DFT results

A neutral vacant Mg site (VMg) in MgPt$_{2}$Ga [I4/mmm, No. 139] (32-atom host supercell, chemical potentials taken from the elemental phases) was studied in PET-OMat-S (machine-learned potential), where its formation energy equals 1.6 eV. A neutral Ga vacancy (site 1 of 5) in In3Ga5TeSe7 [P3m1] (48-atom cell, from the pure elements) was studied in rVV10, where its formation energy equals 2.6 eV. Within r²SCAN, the (100) surface of TaB [Cmcm] (4.9 Å film) is found to have an electronic density of states near the Fermi level (within about 0.2 eV) of 0.594 states/eV per atom. Within HSE, the (110) facet of LaYCu$_{2}$ [Fm$\bar{3}$m, No. 225] (film thickness 7.5 Å) (remark: doubtful: it includes the strain energy of another functional's geometry) is found to have a γ$_{surf}$ of 1.0 J/m2. The (110) facet of Zr$_{2}$VN$_{2}$ [C2/m, No. 12] (film thickness 8.2 Å) was studied in GGA-PBEsol, where its γ$_{surf}$ equals 2.8 J/m2. Neutral Ga on the In site (GaIn) in Ti$_{2}$Pd$_{2}$InGa [P$\bar{6}$m2, No. 187] (36-atom host supercell, chemical potentials taken from the elemental phases) was studied in HSE (remark: doubtful: it includes the strain energy of another functional's geometry), where its formation energy equals -0.7 eV. A neutral vacant Pd site (VPd) (site 2 of 2) in CaYPd$_{6}$ [P$\bar{6}$m2, No. 187] (periodic cell with 24 atoms) was studied in rVV10, where its electronic density of states near the Fermi level (within about 0.4 eV) equals 0.665 states/eV per atom. Within GGA-PBEsol, the (010) surface of ErSeO3Cl [Pnma] (3.5 Å film) (remark: doubtful) is found to have a computed band gap of 0.5 eV. Within HSE12, the (010) facet of Ga$_{2}$Ge$_{2}$O$_{7}$ [C2/m, No. 12] (film thickness 8.5 Å) is found to have an electron affinity of 4.3 eV. The (100) facet of WNi$_{3}$ [I4/mmm, No. 139] (film thickness 8.9 Å) was studied in mBEEF, where its WF equals 4.9 eV. Within r2SCAN+SOC, Sc2Pt2Ga [Immm] is found to have a computed band gap of 0.0 eV. Sr$_{2}$Cu$_{2}$ScAlN$_{2}$ [Imma, No. 74] was studied in GGA-PBEsol, where its computed band gap equals 0.0 eV.